Calculated properties

Hf2V3W (space group #166) by DFT-r2SCAN -> absorption of a small sphere in water (400 to 700 nm) 10 μm²/μm³, absorption of a small sphere in water (700 to 1350 nm) 4.2 μm²/μm³